Computed values

WTaAl6 [#12]
functional: PET-OMAD-S (machine-learned potential)
G_Hill: 74.06 GPa
E_Hill: 188.2 GPa
Poisson's ratio (Voigt–Reuss–Hill average): 0.270
longitudinal sound velocity v_l (polycrystalline): 5.715 km/s
isotropic aggregate V_S: 3.206 km/s
Θ_D (elastic): 429.1 K

HfZrO4 [#65], +1.5% biaxial strain in the (100) plane
functional: PBEsol
average volume per atom: 12.9 Å3/atom

SrMgCu2Hg2 [#164]
functional: r²SCAN-L
E_f: -0.17 eV atom⁻¹

CaAl2C2 [#164], -1.2% biaxial strain in the (0001) plane
functional: r2SCAN
average volume per atom: 12.7 Å3/atom

In2Ga3PAs4 [R3m]
functional: LDA
E_f: -0.27 eV atom⁻¹

Sc2CoPd [#123]
functional: r2SCAN
electronic density of states near the Fermi level (within about 0.2 eV): 0.382 states/eV per atom
Fermi velocity averaged over the Fermi surface: 6.342 10⁵ m/s
spin polarisation of the electronic states near the Fermi level: 33.81 %
maximum spin magnetic moment on a single atom: 1.394 μB

V3ZnCu [#107]
functional: HSE06
electronic density of states near the Fermi level (within about 0.2 eV): 0.440 states/eV per atom

SrYAu2Zn2 [P-3m1]
functional: r2SCAN
electronic density of states near the Fermi level (within about 0.2 eV): 0.615 states/eV per atom
polarization-averaged intraband plasma energy: 4.963 eV
intraband plasma frequency ω_p (E ∥ ab): 5.744 eV
intraband plasma energy for polarisation parallel to the c axis: 2.813 eV
ρ × λ (directional average): 13.43 10⁻¹⁶ Ω m²
ρλ perpendicular to the c-axis: 10.47 10⁻¹⁶ Ω m²